Computed values

tetragonal Ti₂HfScSb₂ in I4mm
functional: r²SCAN
net magnetic moment μ: 0.00 Bohr magnetons per atom

inverse perovskite InTi₃C
functional: r²SCAN
atomic volume: 15.2 A^3/atom

trigonal RuMgAgF₆ in P3̄1c
functional: r²SCAN
hole effective mass in the ab plane: 10 m_e
effective hole mass along the crystallographic c axis: 8.8 m_e

tetragonal CuPtSrSb₂ in P4/nmm
functional: r²SCAN
occupation n_5d per Pt atom: 9.1
barycentre of the filled part of the Pt 5d band referenced to the Fermi energy: -3.83 eV
occupation n_3d per Cu atom: 9.8
barycentre of the filled part of the Cu 3d band referenced to the Fermi energy: -2.99 eV
occupation n_5s per Sb atom: 1.7
barycentre of the filled part of the Sb 5s band referenced to the Fermi energy: -9.76 eV

orthorhombic In₄MgCa in Immm
functional: r²SCAN
formation energy from the elements: -0.31 eV atom⁻¹

tetragonal Zn₅Ni₃La₂ in P4̄m2
functional: r²SCAN
formation energy from the elements: -0.28 eV atom⁻¹

Li5BrO6 in C2/m
functional: HSE
calculated E_gap: 3.39 eV

orthorhombic Ni₅LaSi₃ in Cmcm
functional: r²SCAN
remark: metallic, and in good metals electrons carry most of the heat
B/G ratio: 2.23
v_l: 6.14 km/s
sound velocity v_T (shear mode): 3.25 km/s
average speed of sound: 3.63 km/s
Debye characteristic temperature: 450 K
lower limit of lattice thermal conductivity: 1.2 W/m-K

tetragonal Ru₂CeGe₂ in I4/mmm
functional: r²SCAN
ρλ product along the least favorable axis: 31.8 ×10⁻¹⁶ Ω m²
current spin polarization: -29 %

tetragonal CrIr₂Ge in I4/mmm
functional: r²SCAN
free-carrier plasma frequency: 2.67 eV
v_F,rms: 3.63 ×10⁵ m/s
λ × ρ_0: 27.2 ×10⁻¹⁶ Ω m²
smallest principal plasma frequency: 2.48 eV
ω_p,max: 3.02 eV
product of bulk resistivity and mean free path (ρ_0λ) along the optimal axis: 22.6 ×10⁻¹⁶ Ω m²

tetragonal PtY₂SrO₅ in P4/mbm
functional: r²SCAN
elastic tensor component C11: 216 GPa
elastic tensor component C12: 118 GPa
elastic tensor component C13: 92.5 GPa
elastic tensor component C33: 287 GPa
elastic tensor component C44: 25.3 GPa
elastic tensor component C66: 84.6 GPa

monoclinic Pt₆Ba₂GeSi in C2/m
functional: r²SCAN
bulk modulus: 116 GPa

monoclinic AcO₂H₂I in P2₁/m
functional: r2SCAN+rVV10
NN O–H separation: 0.97 Å
NN Ac–O separation: 2.53 Å
NN H–I separation: 2.92 Å

antiperovskite SnNd₃N in Pm3̄m
functional: r2SCAN+rVV10
occupation n_2p per N atom: 4.0
barycentre of the filled part of the N 2p band referenced to the Fermi energy: -3.48 eV

Ti6CSb in R-3
functional: r²SCAN
NN Ti–C separation: 2.09 Å
NN Ti–Sb separation: 2.87 Å

monoclinic C₁₀H₁₄Cl₄CoN₄ in C2/c
functional: r2SCAN+rVV10
average net Bader charge per Co atom: 1.16 e
average net Bader charge per C atom: 0.31 e
average net Bader charge per N atom: -1.33 e
average net Bader charge per H atom: 0.27 e
average net Bader charge per Cl atom: -0.70 e